First-principles data

1. bilayer of α-In2Se3 (fourfold side down) in AbBcA BaAcB stacking, anion positions in capital letters, lowest atomic plane first: optB86b-vdW (remark: not checked against measurements; rough, as the gap is nearly or fully closed; a layer's own planes slip at some shifts, so it may keep its form only by symmetry; sensitive to the choice of valence shells) interlayer spacing d (between the facing atomic planes) 2.982 angstrom
2. gaseous RhMe⁻, doublet, anion of: methylrhodium: ωB97X-D3(BJ) net atomic charge of rhodium in the Hirshfeld scheme -0.57 e, total Hirshfeld charge of the methyl group -0.43 e, net Hirshfeld spin population at the Rh site 0.99, sum of Hirshfeld atomic spin populations over the methyl ligand 0.01
3. pristine (-111) facet of m-HfO<sub>2</sub>, W atom (in F5W; bonded to 5 F, and to 2 O of the surface) of reacted WF6 (split into F5W (on Hf and O) and F (on Hf)), adsorbed at an areal density of 0.76/nm²: r2SCAN on r2SCAN+rVV10 geometries (remark: other products may be lower; less sure, as electrons probably drifted into a level that the hole pulls down) QTAIM charge of W in the presence of the core hole, including the hole's charge 3.11 e, number of electrons gained by the adsorbate on core-hole formation from Bader analysis, which overestimates the charge transfer 0.65
4. reaction cyclo[C(CH3)CH2CH2CHCH]* → MeCpH* + H* on Rh(211), MeCpH: 1-methylcyclopentadiene: rev-vdW-DF2 (remark: this method missed its lab check) activation barrier relative to the adsorbed reactant 0.18 eV
5. the gas-phase dissociative ionization e⁻ + Me2SO2 → CH3SO2CH2⁺ (rearranged) + H + 2 e⁻, parent molecule: dimethyl sulfone: ωB97M-V//ωB97X-D3(BJ) (remark: not checked against measurements) thermochemical threshold E<sub>th</sub>(0 K) 11.92 eV
6. rutile-structured TiO<sub>2</sub> with Al-for-Ti and F-for-O substitutions (1 and 1, respectively, per 8-f.u. supercell), energetically most favorable arrangement found, stress-free monoclinic cell (Cm), referred to ideal rutile axes with a ≤ b: PBEsol on r2SCAN+rVV10 geometries (remark: not checked against measurements) avg. Al Born effective charge (BEC, aa component) 3.59 e, average Al Born charge Z* parallel to b 3.59 e, mean Z*<sub>cc</sub>(Al) 3.85 e, avg. Ti Born effective charge (BEC, aa component) 5.77 e, average Ti Born charge Z* parallel to b 5.77 e, mean Z*<sub>cc</sub>(Ti) 6.90 e
7. Si(100)-(2×1):Cl with one Cl per dimer atom, etch step (*Si)2(*SiCl)Si• + SF6(g) → (*Si)2(*SiCl)SiF + SF5(g) (the dangling bond taking F from SF6), lateral cell size: 1.18 nm²: rev-vdW-DF2//r2SCAN+rVV10 (remark: not checked against measurements) energy change on adsorption of the intact reactant (negative if bound) -0.22 eV, net energy change from isolated reactants to isolated products -1.58 eV, reaction energy ΔE<sub>r</sub> (free reactants to adsorbed products, desorption excluded) -1.86 eV, desorption energy E<sub>des</sub> of the volatile product 0.27 eV
8. amorphous SiO<sub>2</sub> with 4.1 OH per 100 Å² of surface, reaction O-H* + Ru(EtCp)(dmpd) → O-Ru(EtCp)* + Hdmpd (Ru(EtCp)(dmpd) = (2,4-dimethylpentadienyl)(ethylcyclopentadienyl)ruthenium) at a full inhibitor layer of acetic acid (bound by AcOH + OH* → C2H3O2* + H2O; 3.4 per nm²), less one molecule per cell,, 1.45 nm² periodic slab model: r2SCAN+rVV10 (remark: not checked against measurements; one patch of a glass that a learned potential made; the slab has a lower form) TS energy relative to separated reactants 0.66 eV, activation energy from the adsorbed state 1.43 eV, transition-state destabilization by the inhibitor (positive if raised), inhibited minus uninhibited surface at their respective best sites 1.22 eV, reaction energy from the separated reactants to the adsorbed products -0.38 eV, E(separated products) − E(separated reactants) 1.13 eV